1. Ca4PbBi2O2 [Pmm2]: PBEsol (remark: doubtful) hole effective mass mh* harmonically averaged over directions 0.490 m0
2. CoGa₂SSe₃ [P1]: mBJ (remark: not the ground state) hole effective mass mh* harmonically averaged over directions 0.571 m0, highest spin moment of any atom 2.573 μB
3. CaV2O6 [C2/m], -1.5% uniaxial strain along [010]: LDA hole effective mass mh* harmonically averaged over directions 3.394 m0
4. K2Al2Se3S [Pm]: PBEsol hole effective mass mh* harmonically averaged over directions 1.929 m0, median of the energy distribution of optical transitions 6.221 eV
5. K₂Cd₂STeSe [Cm], +1.5% (001) biaxial strain: PBEsol hole effective mass mh* harmonically averaged over directions 0.490 m0, strain energy 1.128 meV atom⁻¹, average in-plane stress (tensile positive) 0.465 GPa
6. C7H5As [Pc]: HSE06+D3 (remark: doubtful) hole effective mass mh* harmonically averaged over directions 1.976 m0
7. Sr₂PtH₄ [I4/mmm]: r2SCAN hole effective mass mh* harmonically averaged over directions 0.524 m0
8. AgF₂H [R3̄m], biaxially strained by +2% in the (0001) plane, cell otherwise fixed: LDA (remark: doubtful) hole effective mass mh* harmonically averaged over directions 4.877 m0
9. Cs₂Hg₂Br₂I₃Cl [Pm], under uniaxial strain of +0.8% in the [001] direction: SOGGA (remark: doubtful) hole effective mass mh* harmonically averaged over directions 2.132 m0
10. Cd₃Zn₂Se₃Te₂ [Cm], under uniaxial strain of -1.5% in the [100] direction: PBEsol hole effective mass mh* harmonically averaged over directions 0.404 m0, strain energy 1.236 meV atom⁻¹, uniaxial stress σ (positive in tension) -0.899 GPa
11. Cs₂Sn₂STe₂ [C2/m]: AK13 hole effective mass mh* harmonically averaged over directions 0.227 m0
12. MoMnF₅ [C2/c]: vdW-DF-C09 hole effective mass mh* harmonically averaged over directions 3.534 m0, highest spin moment of any atom 4.551 μB
13. C₂H₂N₂S [Pnma]: r2SCAN-L hole effective mass mh* harmonically averaged over directions 3.745 m0
14. Be₂Pb₅S₅Se₂ [Cm]: PBEsol hole effective mass mh* harmonically averaged over directions 0.839 m0
15. delafossite ScCuO2 [R-3m], +3% biaxial strain in the (11-20) plane: HSE06 (remark: doubtful) hole effective mass mh* harmonically averaged over directions 2.926 m0
16. SrHfP₂O₈ [P3̄]: AM05 hole effective mass mh* harmonically averaged over directions 2.158 m0